| formula | space group | system | experiment | functional | remark | m_e* [mₑ] |
|---|---|---|---|---|---|---|
| HfZr2SiO8 | Pmm2 | on the lattice of HfZr2TiO8 | - | mBJ | - | 0.49 |
| ordered Ga0.25Al0.75As | Cm, No. 8 | +3% shear strain between [001] and [010] | - | LDA | - | 0.13 |
| alpha-sodium aluminate | - | -2.4% biaxial strain in the (0001) plane | - | GLLB-SC | - | 0.46 |
| ordered GaP0.875Sb0.125 | Cm, No. 8 | - | - | PBE+D3(BJ) | - | 0.10 |
| wurtzite AlN | P63mc | -2.4% biaxial strain in the (10-10) plane | - | PBEsol | - | 0.31 |
| PbCd4S4Se | I-4m2 | -1.5% biaxial strain in the (100) plane | - | LDA | - | 0.20 |
| defect chalcopyrite zinc gallium selenide | - | +2% biaxial strain in the (001) plane, other dimensions held | - | r2SCAN | - | 0.16 |
| CaZn3O4 | R3m, No. 160 | -3.6% uniaxial strain along [11-20] | - | PBE | - | 0.26 |
| AlInO3 | R3c, No. 161 | - | - | revTPSS | - | 0.28 |
| 8H-zinc sulphide | - | -0.8% biaxial strain in the (0001) plane | unstrained ZnS (phase not stated): electron mass 0.28 m_e (at Γ) | PBE | - | 0.17 |
| ordered Hf0.75Zr0.25O2 | P-4m2, No. 115 | +1.6% biaxial strain in the (100) plane, other dimensions held | - | PBEsol | - | 0.95 |
| niobium oxytrichloride | P-421m, No. 113 | - | - | rev-vdW-DF2 | doubtful: the differences between the cells may be largely numerical noise or rounding | 7.07 |